| formula | symmetry | system | theory | m_e* [m₀] |
|---|---|---|---|---|
| BaSrSn2N4 | I-4 | 1 + 1 superlattice | GLLB-SC | 0.31 |
| zinc blende boron arsenide | - | - | r²SCAN | 0.29 |